r2SCAN+rVV10 predicts that the band of the rock of CH3 bonded to Si (the 3rd highest in wavenumber of 4 such; one mode per cell) at the reacting site after the step O-H* + SiMe3Cl → O-SiMe2Cl* + CH4 on Q³ α-cristobalite SiO2(101) surface (4.9 SiOH nm⁻²) (1.6 nm² cell) (remark: the product may have lower forms) has a share of the named motion in the band of 78 %. r2SCAN+rVV10 gives the band of the bend of NH bonded to two Si (the lower in wavenumber of 2 such; 3 modes per cell) at the reacting site before the step N-H* + HfBr4 → N-HfBr3* + HBr on β-Si3N4(0001) with surface densities of 6.0 nm⁻² for NH2 and 6.0 nm⁻² for NH (1.5 nm² cell) a share of the named motion in the band of 71 %. r2SCAN+rVV10 predicts that the band of the rock of CH3 bonded to three Ru (the higher in wavenumber of 2 such; one mode per cell) at the reacting site after the step InMe3 → InMe2* + Me* on clean Ru(0001) (1.0 nm² cell) (remark: the product may have lower forms) has a share of the named motion in the band of 69 %. r2SCAN+rVV10 predicts that the band of the skeletal bend at Ru bonded to six C and three Mo (one mode per cell) at the reacting site after the step Ru(dmbd)(CO)3 → Ru(dmbd)(CO)2* + CO* (dmbd = 2,3-dimethylbutadiene) on bare Mo(110) (1.1 nm² cell) (remark: the product may have lower forms) has a share of the named motion in the band of 17 %.